First-principles data

PbAu2O5 in P-1 | r²SCAN+rVV10 | density: 9.02 g/cm³ | energy above competing phases: 183 meV/atom | cohesive energy: 3.50 eV/atom
LiZn2GaSe4 in I-42m | r²SCAN+rVV10 | theoretical band gap: 2.25 eV